Calculated properties

Ta8Nb2C7S (Cc, No. 9), far pair | OFR2 | near-Fermi-level density of states (DOS, window half-width ≈ 0.4 eV): 0.364 states/eV per atom
InGa6P2As5 (Cm, No. 8), neutral Ga vacancy (VGa) (site 6 of 6), 42-atom cell | HSE06 hybrid DFT | theoretical widest band gap in the vicinity of the Fermi level: 1.256 eV | theoretical E_LUMO − E_HOMO: 0.000 eV
intermetallic W2Mo5 (I4/mmm, No. 139) | r2SCAN+SOC | average volume per atom: 16 A^3/atom
intermetallic Cr2Mn3Al (P4/mmm, No. 123) | PBEsol+DMFT | max. long-lived d moment (PM state): 0.431 μ_B | maximum instantaneous local moment of a d shell: 1.986 μ_B | quasiparticle mass enhancement: 1.386
TaMoN (P4/nmm), Se substituting for N, 25% Se | r2SCAN+SOC | near-Fermi-level density of states (DOS, window half-width ≈ 0.4 eV): 0.289 states/eV per atom
tungsten aluminum selenide W4AlSe8 (F-43m, No. 216), Br incorporated on the Se sublattice (BrSe) (4-fold site), 1 in 16 | mBEEF (remark: doubtful: it includes the strain energy of another functional's geometry) | substitution energy E_sub: 0.4 eV
niobium palladium silicide NbPdSi (Pnma, No. 62), (110)-oriented surface, 9.7 Å film | optB88-vdW | WF: 4.1 eV
Cd4ZnS3Se2 (010) (Cm, No. 8), 8.2 Å film | HSE06 hybrid DFT | theoretical VBM–CBM gap: 2.6 eV
copper molybdenum chloride Cu2MoCl6 (R3, No. 146), 2D form, 2 layers | HSE06+D3(BJ) (remark: doubtful) | ionization potential (IP): 6.8 eV
LiYPo2 (R-3m, No. 166) | PET-MAD-S 1.6 (machine-learned potential) | G_VRH: 16.53 GPa | Young's modulus (Voigt–Reuss–Hill average): 42.47 GPa | elastic stiffness c11: 70.51 GPa | elastic stiffness c12: 20.95 GPa | elastic stiffness c13: 17.09 GPa | elastic stiffness c33: 49.46 GPa
GaAlPSb (Pm), Sn substituting for Al (site 1 of 3), 1 in 12 | WC (remark: doubtful: it includes the strain energy of another functional's geometry) | substitution energy E_sub: 1.4 eV
SrCaAg2 (P4/mmm), Y substituting for Sr, 1 in 8 | DFT (PBEsol) | near-Fermi-level density of states (DOS, window half-width ≈ 0.4 eV): 0.665 states/eV per atom